r²SCAN gives Zr5Au3 [P4/mmm] a volume of 20.8 Å³/atom.

r²SCAN+U predicts that SrMn23F48 [P1] has a shear modulus of 24 GPa and a Young's modulus of 65 GPa.

r²SCAN predicts that an AlZr6N4(130) slab [Cmcm, #63] has a work function of 3.24 eV.

r²SCAN predicts that Na2BaSi4 [Ima2] has a bulk modulus of 29 GPa.

r²SCAN gives ZrRhZn [Cmcm, #63] a density of 8.55 g/cm³, an energy above competing phases of -40 meV/atom, a cohesive energy of 4.94 eV/atom and a states at Fermi level of 0.47 per eV per atom.

r²SCAN gives Pt17Zn4Sb2S [P4mm, #99] (spin polarisation off) a volume of 15.5 Å³/atom.

r²SCAN+rVV10 gives a SrAl5(11-21) slab [P6/mmm, #191] a surface energy of 0.94 J/m2.

r²SCAN, for its lowest face gives HfTaN2 [Pbcm, #57] a surface energy of 2.05 J/m² and a work function of 3.67 eV.

HSE06 with spin-orbit coupling gives CdGa4P4S [R3m, #160] a band gap with spin-orbit coupling in HSE06 of 2.33 eV, a spin splitting at the valence edge in HSE06 of 0.000 meV, a linear coefficient of the valence edge's spin splitting in HSE06 of 0.01 eV Å, a share of Rashba's pattern in the valence edge's spins in HSE06 of 0.00 %, a spin splitting at the conduction edge in HSE06 of 0.000 meV and a linear coefficient of the conduction edge's spin splitting in HSE06 of 0.01 eV Å.

r²SCAN+rVV10 gives GeSbTe2Se [Cmc21, #36] a net moment of 0.00 μB/atom.

r²SCAN predicts that Mg31Ru32SnP32 [Cm] has a density of 6.03 g/cm³, an energy above competing phases of 14 meV/atom, a cohesive energy of 4.49 eV/atom and a states at Fermi level of 0.39 per eV per atom.

r²SCAN predicts that a ScNi5(20-21) slab [P6/mmm, #191] has a work function of 4.21 eV.

r²SCAN, for its lowest face predicts that NbNiAs [Pnma] has a surface energy of 1.45 J/m² and a work function of 4.50 eV.

r²SCAN+rVV10 predicts that a PaMnSi2(150) slab [Cmcm, #63] has a surface energy of 1.73 J/m2.

r²SCAN gives CuHgSe2 [I-42d, #122] a density of 7.22 g/cm³, an energy above competing phases of 34 meV/atom, a cohesive energy of 2.55 eV/atom and a states at Fermi level of 0.69 per eV per atom.

r²SCAN predicts that a Sr2InRuO6(11-3) slab [P21/c, #14] (remark: perhaps lowered by a distortion) has a surface energy of 1.28 J/m2.

r²SCAN+U predicts that NiNb2O6 [P-1] has an elongation of the equilibrium shape of 1.13, a flatness of the equilibrium shape of 1.1, a share of the equilibrium shape on its main form of face of 15 %, a mean surface energy of the equilibrium shape of 0.86 J/m², a formation energy of a 5 nm particle of -2.485 eV per atom and a sphericity of the equilibrium shape of 0.93.

r²SCAN gives Sc2Ni3Si [P63/mmc] an elongation of the equilibrium shape of 1, a flatness of the equilibrium shape of 1.1, a share of the equilibrium shape on its main form of face of 39 %, a mean surface energy of the equilibrium shape of 1.955 J/m², a formation energy of a 5 nm particle of -0.529 eV per atom and a sphericity of the equilibrium shape of 0.97.

r²SCAN gives an YIr3Ga2(20-21) slab [P6/mmm, #191] a surface energy of 1.64 J/m2.

r²SCAN predicts that an AgZn2GaO4(110) slab [Pmn21, #31] has an ionization energy of 5.99 eV.

r²SCAN predicts that a Mg5Ag3(321) slab [I4/mcm, #140] has a work function of 3.84 eV.

r²SCAN gives a Zr2Si(101) slab [I4/mcm, #140] (remark: on (101), next to Si and Zr) an energy of H2's fragments side by side in r2SCAN of -1.50 eV.

py-sc-fermi, on r²SCAN's energies with HSE06's band edges predicts that Li2ZnGeO4 [Pc, #7] (remark: for the dopant alone) has a Fermi level at 300 K, below the conduction-band bottom of 1.17 eV.

r²SCAN gives Sc2Pt [Pnma, #62] a bulk modulus of 97 GPa.

HSE predicts that Ba8Sr7Bi8CdIn8O48 [P1, #1] has a calculated band gap of 1.89 eV.

r²SCAN predicts that LuHfN2 [R-3m, #166] has a volume of 12.3 Å³/atom.

r²SCAN+rVV10 gives a GeTeSe(20-1) slab [P21/m, #11] a surface energy of 0.29 J/m2.

r²SCAN gives ScHfOs2 [Fm-3m] (face: (1 1 0)) a surface energy of the lowest termination of (110) of 1.96 J/m².

GGA-PBEsol gives the (201) surface of Ti2V2C3 [C2/m] a work function of 3.72 eV.

r²SCAN gives a HoOs2(10-13) slab [P63/mmc, #194] a surface energy of 2.32 J/m2.

r²SCAN+rVV10 predicts that Tm3O4Cl [Cmcm] has a density of 7.96 g/cm³ and an energy above competing phases of 26 meV/atom.

a learned potential, on slabs that it relaxed and DFT didn't predicts that Ni6InAs [P4/mmm] (face: (0 0 1)) has a mean surface energy of the equilibrium shape, from slabs that a learned potential relaxed and DFT didn't of 1.92 J/m², a share of the equilibrium shape on its main form of face, from slabs that a learned potential relaxed and DFT didn't of 54 %, a flatness of the equilibrium shape, from slabs that a learned potential relaxed and DFT didn't of 1.04, an elongation of the equilibrium shape, from slabs that a learned potential relaxed and DFT didn't of 1, a sphericity of the equilibrium shape, from slabs that a learned potential relaxed and DFT didn't of 0.94 and a share of the equilibrium shape on {001}, from slabs that a learned potential relaxed and DFT didn't of 5.3 %.